| formula | system | functional | remark | result |
|---|---|---|---|---|
| aqueous-phase reaction SiH3-SiH3 + HF2⁻ (Si–Si cleavage, Si cluster model) | explicit solvation by 6 further H2O, 1 mol dm⁻³ etchant, associative mechanism as an alternative to the lowest route found | ωB97M-V/C-PCM//B3LYP-D4 | this method missed its lab check | activation free energy at 25 °C (largest rise from the reactants or any earlier minimum) 105.8 kJ mol⁻¹ |
| cleavage of the Ge–Ge bond in the Ge cluster model GeH(OH)2-GeH3 by aqueous NH2O⁻ | associative attack at 1 molar etchant, with 3 more water molecules included explicitly | r2SCAN-D4/SMD//B3LYP-D4 | this method missed its lab check; ωB97M-V's barriers for Ge and SiGe are far above those from measured etch rates | activation free energy at 25 °C (largest rise from the reactants or any earlier minimum) 69.8 kJ mol⁻¹; per-bond log10 TST rate (rate in s⁻¹) for 1 M etchant at T = 25 °C 0.6 |
| the aqueous cleavage of the Si-C bond of Si(OH)-CH2 at a corner of the cage Si4(CH2)6, whose other corners bear H (a cluster model of SiC) by OH⁻ | 3 further explicit waters, etchant at 1 mol/L, associative path | ωB97M-V/SMD//B3LYP-D4 | this method missed its lab check | activation free energy at 25 °C (largest rise from the reactants or any earlier minimum) 125.5 kJ mol⁻¹; per-bond log10 TST rate (rate in s⁻¹) for 1 M etchant at T = 25 °C -9.2; log k2 (Eyring, per bond, k2 in M⁻¹ s⁻¹, 25 °C, infinite dilution) -9.2 |
| aqueous cleavage of the Al-O bond of Al(OH)2(H2O)-OSi(OH)3 (a cluster model of a silicate of Al) by acid hydrolysis with H3O⁺ | hydrolysis in 1 M etchant with 3 extra explicit solvent waters | ωB97M-V/C-PCM//B3LYP-D4 | this method missed its lab check; the metal has fewer neighbors than in many solids, so may react far more easily than its film; the metal may hold too few waters; ωB97M-V's barriers on metals are below measured ones; forms with a further bridge, which can be much lower, were left out | activation free energy at 25 °C (largest rise from the reactants or any earlier minimum) 55.8 kJ mol⁻¹; per-bond log10 TST rate (rate in s⁻¹) for 1 M etchant at T = 25 °C 3.0 |
| the aqueous cleavage of the Si-N bond of Si(OH)2F-NHSiH3 (a cluster model of silicon nitride) by H2F3⁻ | 3 further explicit waters, etchant at 1 mol/L, associative path | r2SCAN-D4/SMD//B3LYP-D4 | this method missed its lab check; ωB97M-V's Si-N barriers are far below those from measured etch rates | activation free energy at 25 °C (largest rise from the reactants or any earlier minimum) 43.1 kJ mol⁻¹; per-bond log10 TST rate (rate in s⁻¹) for 1 M etchant at T = 25 °C 5.2 |
| the aqueous cleavage of the Ge-Ge bond of GeH-Ge at a corner of a ten-atom cage cut from germanium and capped with H, as on a (111) face (a cluster model of germanium) by HF | 3 further explicit waters, etchant at 1 mol/L, an alternative to the lowest path found, direct path with no adduct | LC-ωPBE-D3(BJ)/SMD//B3LYP-D4 | this method missed its lab check; rough, as a constrained structure stands in for a saddle; ωB97M-V's barriers for Ge and SiGe are far above those from measured etch rates | activation free energy at 25 °C (largest rise from the reactants or any earlier minimum) 207.5 kJ mol⁻¹ |
| rupture of the Si–N linkage of Si(NH2)2(OH)–NHSiH3 (a molecular model of silicon nitride) on reaction with the F⁻ ion in water | explicit solvation by 2 further H2O, 1 mol dm⁻³ etchant, associative mechanism as an alternative to the lowest route found | DLPNO-CCSD(T)/CBS//B3LYP-D4 plus ωB97M-V/SMD solvation | this method missed its lab check; ωB97M-V's Si-N barriers are far below those from measured etch rates | activation free energy at 25 °C (largest rise from the reactants or any earlier minimum) 64.6 kJ mol⁻¹ |
| H3O⁺-mediated oxidation of the Si-Si linkage of cluster Si(SiH3)2(OH)-SiH3 (silicon model) by H2O2 in H2O | 3 additional explicit waters, 1 M preassociated etchant, alternative (not the lowest) path, multistep oxidation | ωB97M-V/C-PCM//B3LYP-D4 | this method missed its lab check | activation free energy at 25 °C (largest rise from the reactants or any earlier minimum) 131.6 kJ mol⁻¹ |
| Hf-O bond cleavage in the Hf(OH)3-OTi(OH)3 cluster model of doped or mixed HfO2 by H3PO4 in aqueous solution | 3 extra explicit H2O, [etchant] = 1 M, incoming ligand coordinates to the metal first | LC-ωPBE-D3(BJ)/SMD//B3LYP-D4 | this method missed its lab check; the metal has fewer neighbors than in many solids, so may react far more easily than its film; the metal may hold too few waters; ωB97M-V's barriers on metals are below measured ones; forms with a further bridge, which can be much lower, were left out | activation free energy at 25 °C (largest rise from the reactants or any earlier minimum) 63.6 kJ mol⁻¹; per-bond log10 TST rate (rate in s⁻¹) for 1 M etchant at T = 25 °C 1.7 |
| the aqueous cleavage of the Si-O bond of Si(CH3)(OH)2-OSiH3 (a cluster model of a low-k organosilicate) by acid hydrolysis with H3O⁺ | 4 further explicit waters, etchant at 1 mol/L, associative path | ωB97M-V/C-PCM//B3LYP-D4 | this method missed its lab check; probably too high, as the hydronium must stay beside the bond | activation free energy at 25 °C (largest rise from the reactants or any earlier minimum) 83.1 kJ mol⁻¹; per-bond log10 TST rate (rate in s⁻¹) for 1 M etchant at T = 25 °C -1.8 |
| hydrolytic cleavage of the silicon–oxygen bond of the low-k organosilicate model compound Si(CH3)3-OH by H3O⁺ in aqueous acid | direct reaction in 1 M etchant without forming an adduct, 3 extra explicit solvent waters | r2SCAN-D4/SMD//B3LYP-D4 | this method missed its lab check; a lower path may exist; probably too high, as the hydronium must stay beside the bond | activation free energy at 25 °C (largest rise from the reactants or any earlier minimum) 74.0 kJ mol⁻¹; per-bond log10 TST rate (rate in s⁻¹) for 1 M etchant at T = 25 °C -0.2 |
| HF2⁻-mediated Si–O bond scission in the SiO2 model cluster SiF3-OSiH3 in water | associative pathway, second alternative to the lowest one located, 3 additional explicit waters, etchant concentration 1 mol/L | ωB97M-V/C-PCM//B3LYP-D4 | this method missed its lab check; rough, as a constrained structure stands in for a saddle | activation free energy at 25 °C (largest rise from the reactants or any earlier minimum) 35.1 kJ mol⁻¹ |